Computed values

We ran r2SCAN on Cu at the Σ5 (210)[001] symmetric tilt grain boundary in bcc Mo (substituting for Mo 2.3 Å from the boundary plane, one solute atom per 0.89 nm²) (remark: this method missed its lab check) and found that its energy of the segregated solute minus that of the solute on a substitutional site in bulk Mo is -0.61 eV.